formula & space group & observed & method & remark & total magnetic moment per atom [μB/atom] \\
\hline
CeVO4 & I41/amd & - & SCAN & - & 0.17 \\
CrSi (chromium monosilicide) & P213 & - & BLYP & - & 0.28 \\
R-phase bismuth ferrite & - & BiFeO3 (perovskite): saturation moment per atom = 0.01 μB (in a saturating field, 5 K, weak ferromagnetism of canted antiferromagnet, epitaxial film, SQUID magnetometry) & r2SCAN+D3 & in its own antiferromagnetic order & 0.00 \\
α-manganese orthosilicate & - & - & HSEsol & in its own antiferromagnetic order & 0.00 \\